[r²SCAN] Fe5GaP (iron gallium phosphide) (No. 123): plasma frequency = 2.75 eV, rms Fermi velocity = 2.59 ×10⁵ m/s, resistivity times mean free path = 18.4 ×10⁻¹⁶ Ω m², lowest plasma frequency = 2.04 eV, highest plasma frequency = 3.04 eV, resistivity times mean free path along best axis = 15.2 ×10⁻¹⁶ Ω m²
[r²SCAN] Ca4Cu2Al3 intermetallic (No. 12): plasma frequency = 3.38 eV, rms Fermi velocity = 4.83 ×10⁵ m/s, resistivity times mean free path = 23.0 ×10⁻¹⁶ Ω m², lowest plasma frequency = 2.81 eV, highest plasma frequency = 4.06 eV, resistivity times mean free path along best axis = 18.8 ×10⁻¹⁶ Ω m²
[r²SCAN] Y2B5 (yttrium boride) (No. 15): plasma frequency = 2.01 eV, rms Fermi velocity = 3.24 ×10⁵ m/s, resistivity times mean free path = 41.9 ×10⁻¹⁶ Ω m², lowest plasma frequency = 1.88 eV, highest plasma frequency = 2.14 eV, resistivity times mean free path along best axis = 37.0 ×10⁻¹⁶ Ω m²
[r²SCAN] Ag8Zn4Bi (I4/mmm): plasma frequency = 5.00 eV, rms Fermi velocity = 7.61 ×10⁵ m/s, resistivity times mean free path = 16.0 ×10⁻¹⁶ Ω m², lowest plasma frequency = 4.96 eV, highest plasma frequency = 5.09 eV, resistivity times mean free path along best axis = 14.9 ×10⁻¹⁶ Ω m²
[r²SCAN] Sc2Ag3Ga2 intermetallic (No. 65): plasma frequency = 3.74 eV, rms Fermi velocity = 4.33 ×10⁵ m/s, resistivity times mean free path = 16.8 ×10⁻¹⁶ Ω m², lowest plasma frequency = 3.29 eV, highest plasma frequency = 4.05 eV, resistivity times mean free path along best axis = 14.6 ×10⁻¹⁶ Ω m²
[r²SCAN] CaNiIrGe2 (calcium nickel iridium germanide) (No. 119): plasma frequency = 4.43 eV, rms Fermi velocity = 5.65 ×10⁵ m/s, resistivity times mean free path = 14.6 ×10⁻¹⁶ Ω m², lowest plasma frequency = 4.32 eV, highest plasma frequency = 4.65 eV, resistivity times mean free path along best axis = 14.6 ×10⁻¹⁶ Ω m²
[r²SCAN] TlMnSe2 (thallium manganese selenide) (No. 166): plasma frequency = 3.37 eV, rms Fermi velocity = 5.75 ×10⁵ m/s, resistivity times mean free path = 26.3 ×10⁻¹⁶ Ω m², lowest plasma frequency = 3.26 eV, highest plasma frequency = 3.57 eV, resistivity times mean free path along best axis = 24.3 ×10⁻¹⁶ Ω m²
[r²SCAN] Ta2Mn3Sn intermetallic (No. 194): plasma frequency = 1.47 eV, rms Fermi velocity = 1.61 ×10⁵ m/s, resistivity times mean free path = 39.0 ×10⁻¹⁶ Ω m², lowest plasma frequency = 1.46 eV, highest plasma frequency = 1.49 eV, resistivity times mean free path along best axis = 37.8 ×10⁻¹⁶ Ω m²
[r²SCAN] Sc2MgAg (Fm-3m): plasma frequency = 4.27 eV, rms Fermi velocity = 4.21 ×10⁵ m/s, resistivity times mean free path = 11.8 ×10⁻¹⁶ Ω m²
[r²SCAN] Ca2Ag5Zn (Cmcm): plasma frequency = 4.39 eV, rms Fermi velocity = 6.51 ×10⁵ m/s, resistivity times mean free path = 18.1 ×10⁻¹⁶ Ω m², lowest plasma frequency = 3.35 eV, highest plasma frequency = 5.17 eV, resistivity times mean free path along best axis = 13.5 ×10⁻¹⁶ Ω m²
[r²SCAN] CaPd5Sb3 (calcium palladium antimonide) (No. 63): plasma frequency = 2.71 eV, rms Fermi velocity = 3.88 ×10⁵ m/s, resistivity times mean free path = 28.4 ×10⁻¹⁶ Ω m², lowest plasma frequency = 2.14 eV, highest plasma frequency = 3.35 eV, resistivity times mean free path along best axis = 19.8 ×10⁻¹⁶ Ω m²
[r²SCAN] Ti6PtC4 (titanium platinum carbide) (No. 63): plasma frequency = 2.99 eV, rms Fermi velocity = 3.50 ×10⁵ m/s, resistivity times mean free path = 21.2 ×10⁻¹⁶ Ω m², lowest plasma frequency = 1.70 eV, highest plasma frequency = 4.21 eV, resistivity times mean free path along best axis = 11.1 ×10⁻¹⁶ Ω m²
[r²SCAN] BaCu5Ga2 (Immm): plasma frequency = 5.04 eV, rms Fermi velocity = 6.13 ×10⁵ m/s, resistivity times mean free path = 12.6 ×10⁻¹⁶ Ω m², lowest plasma frequency = 3.93 eV, highest plasma frequency = 6.06 eV, resistivity times mean free path along best axis = 8.68 ×10⁻¹⁶ Ω m²
[r²SCAN] Hf6CoAs2 (hafnium cobalt arsenide) (No. 189): plasma frequency = 3.54 eV, rms Fermi velocity = 4.09 ×10⁵ m/s, resistivity times mean free path = 16.2 ×10⁻¹⁶ Ω m², lowest plasma frequency = 1.98 eV, highest plasma frequency = 5.45 eV, resistivity times mean free path along best axis = 6.97 ×10⁻¹⁶ Ω m²
[r²SCAN] Mo5Cr intermetallic (No. 65): plasma frequency = 6.14 eV, rms Fermi velocity = 6.40 ×10⁵ m/s, resistivity times mean free path = 8.98 ×10⁻¹⁶ Ω m², lowest plasma frequency = 5.52 eV, highest plasma frequency = 6.43 eV, resistivity times mean free path along best axis = 8.07 ×10⁻¹⁶ Ω m²
[r²SCAN] Sc3Ir4Zn intermetallic (No. 166): plasma frequency = 5.82 eV, rms Fermi velocity = 7.88 ×10⁵ m/s, resistivity times mean free path = 11.9 ×10⁻¹⁶ Ω m², lowest plasma frequency = 5.73 eV, highest plasma frequency = 5.99 eV, resistivity times mean free path along best axis = 11.3 ×10⁻¹⁶ Ω m²